DFT results

rev-vdW-DF2//r²SCAN+rVV10 run on amorphous SiO2 with 4.1 OH per nm², reaction [C7H17NO2Si]H* + Ru(EtCp)2 → [C7H17NO2Si]Ru(EtCp)* + EtCpH (Ru(EtCp)2 = bis(ethylcyclopentadienyl)ruthenium) at a full inhibitor layer of (3-aminopropyl)triethoxysilane (bound by APTES + H* → SiC7H18NO2* + C2H6O; 1.4 per nm²), 1.45 nm² cell (remark: not checked against measurements; one patch of a glass that a learned potential made; the separated products may be too high; the slab has a lower form) finished: ΔE_rxn (separated reactants → separated products) = 2.44 eV
RPBE//rev-vdW-DF2 run on reaction Ni(cyclo[CCHCHCHCH])(Cp)* → Ni(Cp)* + cyclo[CCHCHCHCH]* on Al/Ni-terminated NiAl(110) (remark: this method puts whole depositions too far uphill) finished: reaction energy with each species adsorbed separately = -0.23 eV
RPBE//rev-vdW-DF2 run on dissociation step *CH2OH → *CH2 + *OH on the (0001) facet of Ru (remark: not checked against measurements) finished: reaction energy with each species adsorbed separately = -0.75 eV
RPBE//rev-vdW-DF2 run on the reaction SiH4* → SiH3* + H* on Ni-terminated δ-Ni2Si(100) (axes b < a < c) precovered with 1.9 (EtCp) per nm², 1.57 nm² cell (remark: not checked against measurements; it may split as it lands) finished: reaction energy with each species adsorbed separately = 0.41 eV
rev-vdW-DF2//r²SCAN+rVV10 run on H/Si0.5Ge0.5(100)-(2×1) (two H per dimer, one on each atom), reaction Si-H* + Hf(NMe2)4 → Si-Hf(NMe2)3* + HNMe2 (Hf(NMe2)4 = tetrakis(dimethylamido)hafnium), 1.22 nm² cell (remark: not checked against measurements; one random arrangement of the alloy) finished: energy change of reaction from isolated reactants to adsorbed products = -0.61 eV, ΔE_rxn (separated reactants → separated products) = -0.15 eV, by-product desorption energy = 0.46 eV
optB88-vdW//rev-vdW-DF2 run on surface reaction BH3* + Cl* ⟶ BH2* + HCl* on the Rh(111) slab (remark: not checked against measurements) finished: reaction energy with each species adsorbed separately = 1.30 eV
optB88-vdW//rev-vdW-DF2 run on reaction Co(EtCp)* + O* → Co* + cyclo[C(CH2CH3)(O)CHCHCHCH]* on Co(0001) (remark: this method puts whole depositions too far uphill) finished: reaction energy with each species adsorbed separately = 1.43 eV
RPBE//rev-vdW-DF2 run on elementary step MoO2F* + * → MoO2* + F* on Mo(111) (remark: this method puts whole depositions too far uphill) finished: reaction energy with each species adsorbed separately = 0.10 eV
r²SCAN+rVV10 run on clean TiN (100) facet, reaction SiH3(NSi2H6) → SiH3* + NSi2H6*, 1.16 nm² cell (remark: not checked against measurements; the product isn't quite the equation's) finished: energy change of reaction from isolated reactants to adsorbed products = -1.86 eV
r²SCAN+rVV10//rev-vdW-DF2 run on reaction NiH(tmeda)Cl* + H* → Ni(tmeda)Cl* + H2* on Ni(111), tmeda: tetramethylethylenediamine (remark: this method puts whole depositions too far uphill) finished: reaction energy with each species adsorbed separately = 0.85 eV
optB88-vdW//rev-vdW-DF2 run on surface reaction Ta(CH3)(NH2)Cl2(ads) + H(ads) → Ta(NH2)Cl2(ads) + CH4(ads) on N-terminated ε-TaN(10-11) (remark: this method puts whole depositions too far uphill) finished: reaction energy with each species adsorbed separately = 0.40 eV
HSE06-D3(BJ)//r²SCAN+rVV10 with a ωB97M-V cluster correction run on Ge(100)-(2×1), with one H on each dimer atom, etch step (*Ge)2(*GeH)GeH + H(g) → (*Ge)2GeH2 + *GeH• (H• breaking the Ge-Ge dimer bond), 1.28 nm² cell (remark: not checked against measurements) finished: ΔE_rxn from isolated reactants to product = -1.39 eV
r²SCAN+rVV10 run on (10-10) face of AlN with no preadsorbed species, etch step SF4(g) → 2 F (each on 1 Al) + SF2 (on 1 N) (SF4 breaking its S-F bond), 0.93 nm² cell (remark: not checked against measurements) finished: ΔE_rxn from isolated reactants to product = -6.06 eV
rev-vdW-DF2//r²SCAN+rVV10 run on amorphous Ta2O5 with 4.7 OH/nm², reaction O-H* + Ru(acac)2(CO)2 → O-Ru(acac)(CO)2* + Hacac (Ru(acac)2(CO)2 = bis(acetylacetonato)dicarbonylruthenium), 1.27 nm² cell (remark: not checked against measurements; one patch of a glass that a learned potential made; the slab has a lower form) finished: energy change of reaction from isolated reactants to adsorbed products = -0.32 eV, ΔE_rxn (separated reactants → separated products) = -0.32 eV, by-product desorption energy = 0.00 eV
rev-vdW-DF2 run on the reaction CH3C(CH2)N* → CH3C(CH)N* + H* on Si-terminated hexagonal MoSi2(10-11) (remark: not checked against measurements) finished: reaction energy with each species adsorbed separately = -0.26 eV
rev-vdW-DF2 run on the reaction Al(CH3CH(CH2)CH3)(N(CH3)2)* → Al(N(CH3)2)* + CH3CH(CH2)CH3* on Al/Sc-terminated Al3Sc(111) (remark: this method puts whole depositions too far uphill) finished: reaction energy with each species adsorbed separately = 0.66 eV